Calculated properties

Q: What does DFT (PBE) give for L10 NiPd (P4/mmm) (1 + 1 superlattice)?
A: The DOS within ~0.4 eV of E_F is 1.530 states/eV per atom, the spin polarization near E_F is -60.84 % and the maximum site-projected spin moment is 0.778 μB.

Q: What does revPBE give for ceria (CeO2) (Fm-3m)?
A: The theoretical E_gap is 2.02 eV.
Experimentally, it has a band gap of 3.19 eV.

Task: estimate the HSE06@PBE result for a nanosheet of BiSbSnTe4 (bilayer, one layer rotated by 180°, Te over deeper-lying Te) (remark: doubtful).
Answer: conduction band minimum below the vacuum level 4.11 eV

Task: estimate the DFT (PBE) result for hexagonal CeCl6La (P-6).
Answer: total magnetic moment per atom 0.12 Bohr magnetons per atom

Task: estimate the DFT-LDA result for a nanosheet of AsBrZn2 (remark: doubtful).
Answer: E_vac − E_F 4.38 eV

Q: What does DFT-LDA give for a nanosheet of C (remark: doubtful)?
A: The E_vac − E_F is 4.48 eV.

Task: estimate the PET-OMat-S (machine-learned potential) result for trigonal CrN3TiV (P-3m1).
Answer: Hill-averaged shear modulus G_H 135.8 GPa, Young's modulus (Voigt–Reuss–Hill average) 347.2 GPa, C11 455.8 GPa, C12 165.6 GPa, C13 185.6 GPa and C33 367.5 GPa

Q: What does LDA+SOC give for a nanosheet of MoTe2?
A: The theoretical E_gap is 1.06 eV.

Task: estimate the PBE+D4 result for trigonal Ba6Bi2NP (P-3m1) (1/1 superlattice).
Answer: harmonic mean of the directional hole effective masses 0.097 m_e

Task: estimate the DFT-LDA result for a sheet of MnBi2Te4 (two layers, parallel, Te over a deeper Te).
Answer: conduction band minimum below the vacuum level 4.52 eV

Q: What does DFT (PBE) give for monoclinic PdPtSe4 (P2/m)?
A: The theoretical E_gap is 0.00 eV.

Task: estimate the HSE06 hybrid DFT result for a nanosheet of Se2W (bilayer, one layer rotated by 180°, Se directly above W) (remark: doubtful: the step to a band edge, which was taken from another method's bands, may not hold here).
Answer: theoretical E_g^dir 2.175 eV

Task: estimate the SCAN result for orthorhombic B4CoFeNi2 (Pmm2) (1/1 superlattice) (remark: doubtful: it includes the strain energy of another functional's geometry).
Answer: ΔE_f -0.28 eV/atom

Task: estimate the HSE06@PBE result for orthorhombic ordered In0.5Ga0.5P0.5As0.5 (Pmm2) (1/1 superlattice).
Answer: theoretical E_gap 0.98 eV

Task: estimate the DFT (PBEsol) result for trigonal ordered Ta0.5Nb0.5SiC2 (P3m1) (2/2 superlattice).
Answer: density 6.441 g/cm³, mean nearest-neighbor separation 1.956 Å, a 3.204 Å, cell length c 21.93 Å, average distance from Ta to its 4 nearest neighbors 2.072 Å and average distance from Nb to its 4 nearest neighbors 2.071 Å

Task: estimate the DFT-LDA result for a nanosheet of Cl2Pb (two stacked monolayers, same orientation, chlorine above deeper-lying chlorine).
Answer: conduction band minimum below the vacuum level 4.44 eV